Simulation summary

We ran DFT-r2SCAN on YRhP in P-6m2 and found that its field gradient Vzz (Y) is -1.85 ×10²¹ V/m², its field gradient's asymmetry (Y) is 0.00, its field gradient Vzz (Rh) is 10.8 ×10²¹ V/m², its field gradient's asymmetry (Rh) is 0.00, its field gradient Vzz (P) is -0.22 ×10²¹ V/m² and its field gradient's asymmetry (P) is 0.00.

We ran DFT-r2SCAN on MgPdAuIn in F-43m and found that its elastic constant (C11) is 129 GPa, its elastic constant (C12) is 106 GPa and its elastic constant (C44) is 58.4 GPa.